{"formula": "CoPdP", "sg": "#129", "xc": "HSE06", "calculated Eg [eV]": 0.00}
{"formula": "Sr2ZnIn3", "sg": "#25", "xc": "r²SCAN", "calculated Eg [eV]": 0.00}
{"formula": "Zn3BeSe4", "sg": "I-42m", "xc": "HSE06", "calculated Eg [eV]": 2.98}
{"formula": "FeNi4Ga", "sg": "#12", "xc": "r²SCAN", "calculated Eg [eV]": 0.00}